First-principles data

According to LDA, Al$_{10}$InGaN$_{12}$ (#12) (remark: doubtful: it includes the strain energy of another functional's geometry) has an energy of mixing from Al5InN6 and Al5GaN6 in the C2/m structure of 4.699 meV/atom.